DFT results

At the DFT-HSE06 level, a Ta-on-Al substitution (Ta$_{Al}$) in corundum (Al$_{2}$O$_{3}$) (charge +1, spin 1/2, about C1 symmetry, nucleus: O with 3 Al at 1.85 to 1.99 Å and 1 Ta at 2.01 Å, 2.01 Å from the atom with the most spin) shows a ¹⁷O Fermi contact term of 0.32 MHz, an anisotropic ¹⁷O hyperfine coupling constant b (A∥ = a + 2b) of -7.43 MHz, an oxygen-17 quadrupole coupling constant (QCC) of 2.65 MHz, a η$_{EFG}$ of 0.81, an atomic spin population (Voronoi partitioning) of 0.068 electrons and a PAW-sphere p spin population of the atom of 0.019 electrons.
According to PBEsol on HSE06 geometries, a Mg–Mg defect pair (Mg$_{Ga}$–Mg$_{Ga}$) in beta-Ga$_{2}$O$_{3}$ (charge 0, spin 1, on the Ga site with 4 O at a mean 1.84 Å and the Ga site with 6 O at a mean 2.00 Å, about C1 symmetry, nucleus: O with 3 Ga at 1.87 to 2.02 Å, 3.96 Å from the atom with the most spin) has a ¹⁷O Fermi contact term of -17.8 MHz, an anisotropic ¹⁷O hyperfine coupling constant b (A∥ = a + 2b) of -21.4 MHz, an oxygen-17 quadrupole coupling constant (QCC) of 0.76 MHz and an atomic spin population (Voronoi partitioning) of 0.269 electrons.
At the r2SCAN on HSE06 geometries level, Ti on Mg's site in MgO (Fm-3m) (charge 0, spin 1, about C2h symmetry, nucleus: O with 5 Mg at 2.03 to 2.10 Å and 1 Ti at 2.19 Å, 2.19 Å from the atom with the most spin, mean of 2 alike) (remark: in a test radical the isotropic part was over 25% off the all-electron value) shows a ¹⁷O Fermi contact term of -2.31 MHz and an anisotropic ¹⁷O hyperfine coupling constant b (A∥ = a + 2b) of 1.54 MHz.
According to DD-PBE0 on HSE06 geometries, a Cr-on-Zr substitution (Cr$_{Zr}$) in monoclinic ZrO$_{2}$ (#14) (charge -2, spin 2, about C1 symmetry, nucleus: O with 2 Zr at 1.96 to 1.97 Å, 2.66 Å from the atom with the most spin) has a ¹⁷O Fermi contact term of -4.56 MHz, an anisotropic ¹⁷O hyperfine coupling constant b (A∥ = a + 2b) of -0.89 MHz, an oxygen-17 quadrupole coupling constant (QCC) of 0.98 MHz and an atomic spin population (Voronoi partitioning) of 0.023 electrons.